Simulation summary

SrSn2Te3 (110) surface [Pmc2_1], 8.0 Å slab by DFT-HSE06 => calculated direct band gap 1.392 eV
Pt5AgZn6 (010) surface [Cmmm], 18.0 Å slab by r2SCAN+SOC => work function φ 4.79 eV
YAgS2 [P-42_1m] by DFT-PBEsol => electron band mass 0.46 mₑ
CoPt4Ni3Si8 [Pm], gold substitutional on platinum (site 1 of 4), 1 out of 8 by r2SCAN+rVV10 (remark: doubtful: it includes the strain energy of another functional's geometry) => substitution energy E_sub 1.97 eV
HfCrFeAl [F-43m], zinc substitutional on iron, 1 out of 8 by r2SCAN+rVV10 (remark: doubtful) => substitution energy E_sub 1.53 eV
LaPtCu4 [F-43m], neutral La vacancy, 24-atom cell by HISS => electronic density of states near the Fermi level (within about 0.4 eV) 0.322 states/eV per atom
Zr2Ti3Ge4 (100) surface [P2_1/c], 13.0 Å slab by DFT (LDA) (remark: doubtful: it includes the strain energy of another functional's geometry) => surface energy γ 2.01 J/m^2
PtSnS [Pca2_1], neutral vacant platinum site, 24-atom simulation cell, with respect to the elemental phases by DFT-PBEsol => ΔEf 2.81 eV
Co2Pd2Ni3 (110) surface [Imm2], 10.4 Å slab by DFT-r2SCAN => nearest-neighbor distance averaged over all atoms 2.461 Å, distance between the top and bottom atomic planes of the slab 8.615 Å, minimum atomic pair distance r_min 2.382 Å
Sr2NiGe2 (010) surface [C2/m], 8.6 Å slab by SG4 => calculated bandgap 0.00 eV
Ba2AuSi [R3m], neutral antisite silicon on the gold sublattice, calculated in a cell of 28 atoms by DFT-r2SCAN => average outward displacement of the defect's nearest neighbors -0.089 Å, greatest distance moved by any host atom 0.096 Å
In3Ga4Sb7 [P1], neutral vacant antimony site (site 3 of 7), 28-atom simulation cell, with respect to the elemental phases by DFT-PBEsol => ΔEf 2.11 eV